Simulation summary

| Compound | System | Theory | Remark | Lowest-energy charge state with the Fermi level at the Si0.75Ge0.25 valence band edge [e] | Lowest-energy charge state with the Fermi level at the Si0.75Ge0.25 CBM [e] |
|---|---|---|---|---|---|
| Au on Si's site near the interface of SiO2 on Si0.75Ge0.25(001) strained to Si | z = 3.6 Å into Si0.75Ge0.25, with z = 0 at interface 1 | HSE06 | one site in one model; shallow levels aren't counted | 0.00 | -1 |
| Si vacancy with added H near the interface of pseudomorphic Si0.75Ge0.25 on Si(001) | 3.4 Å from interface 1 on the Si side | HSE06 | one site in one model; shallow levels aren't counted | 0.00 | -1 |